Computed values

AM05 run on VCuAu2 intermetallic (space group I-4m2) (remark: not the ground state) finished: volume = 14.8 Å³/atom
r2SCAN run on HfMoSn (space group I4mm) finished: volume = 19.2 Å³/atom
r2SCAN run on ZrTiAs2O (space group C2/m) finished: volume = 18.5 Å³/atom
r2SCAN run on CuSb2 (space group Pnnm) finished: volume = 23.1 Å³/atom